DFT results

Crystal  System  Functional  Remark  Result
a free-standing (111) film of 5 cation layers cut from polar orthorhombic (Pca21) HfO2  polar axis c, at +1.5% biaxial strain, bare  r²SCAN+rVV10  not checked against measurements; the k-mesh can miss a band edge  ionization energy at the positive polar face 5.28 eV; ionisation energy at the polarisation's negative face 7.10 eV; EA (positive polar face) 2.33 eV; electron affinity (negative polarization face) 4.15 eV; theoretical E_gap (counting any surface states) 3.0 eV
a free-standing (010) film of 6 cation layers cut from monoclinic (P21/c) ZrO2  at +3% biaxial strain, bare  one-shot HSE06 on r²SCAN+rVV10 orbitals and geometries  not checked against measurements; the k-mesh can miss a band edge  two-surface average ionization energy (IE) 8.58 eV; EA (average of both surfaces) 3.42 eV; theoretical E_gap (counting any surface states) 5.2 eV
substrate-free Hf₀.₅Zr₀.₅O₂ film 5 cation layers thick, cut parallel to the (111) plane of the monoclinic P21/c crystal  Hf and Zr in alternate planes, at +1.5% biaxial strain, bare  one-shot HSE06 on r²SCAN+rVV10 orbitals and geometries  this method missed its lab check; the k-mesh can miss a band edge  IP (bulk VBM, average of both sides) 7.87 eV
anatase TiO₂ (112) (bulk I41/amd, free-standing slab, 6 cation layers)  with 1 × (O replaced by NH) on each face per 29 Å² cell  r²SCAN+rVV10  the same calculation in HSE06 missed its lab check; sensitive to the arrangement of H; the k-mesh can miss a band edge  IP (bulk VBM, average of both sides) 7.19 eV